Simulation summary

DFT-PBEsol predicts that Ba4SnW2O12 (barium tin tungsten oxide) in R-3m has a calculated density of 7.71 g cm⁻³.

DFT-r2SCAN gives Sr3Ga2As4 in C2/c an electronic dielectric constant of 9.20, a lowest Γ-point optical vibrational wavenumber of 53 cm^-1, a highest phonon frequency at Γ with the non-analytical term correction of 252 cm^-1 and an average frequency ω_avg of the polar lattice vibrations of 105 cm^-1.